Computed values

r2SCAN with HSE06 band edges predicts that cubic BaLa₂O₄ in Fd-3m, cubic has a p-type pinning energy E_pin(p) − E_VBM of 1.13 eV and an n-type doping limit below the CBM of 0.47 eV. r2SCAN with HSE06 band edges gives trigonal Ba₃MgNb₂O₉ in P-3m1, trigonal a p-type pinning energy E_pin(p) − E_VBM of 1.49 eV and an n-type doping limit below the CBM of -0.32 eV. r2SCAN with HSE06 band edges predicts that L-Mg₂NF has a p-type pinning energy E_pin(p) − E_VBM of 1.21 eV and an n-type doping limit below the CBM of -0.13 eV. r2SCAN with HSE06 band edges predicts that ferroelectric LiNbO₃ has a p-type pinning energy E_pin(p) − E_VBM of 2.31 eV and an n-type doping limit below the CBM of 0.38 eV. r2SCAN with HSE06 band edges gives trigonal AlGeP in P3m1, trigonal a p-type pinning energy E_pin(p) − E_VBM of -0.71 eV.